Q: What does DFT-r2SCAN give for intermetallic LaYCu10 (Pmmm, no. 47)?
A: The ratio of the second-greatest to the greatest of the three principal plasma energies is 0.59, the share of sunlight that a flat surface absorbs is 31 %, the transmittance of daylight through a film 200 nm thick is 0.00 %, the plasmonic quality −ε1/ε2 at 555 nm is 0.43, the reflectance at 555 nm is 55 % and the contrast of the reflectance between polarisations at 555 nm is 15 points.

Q: What does DFT-r2SCAN give for the zirconium vanadium antimonide Zr5VSb2 (I4/mcm, no. 140)?
A: The ratio of the second-greatest to the greatest of the three principal plasma energies is 0.50, the share of sunlight that a flat surface absorbs is 44 %, the transmittance of daylight through a film 10 nm thick is 25 %, the plasmonic quality −ε1/ε2 at 633 nm is 0.00, the reflectance at 633 nm is 54 % and the contrast of the reflectance between polarisations at 633 nm is 2 points.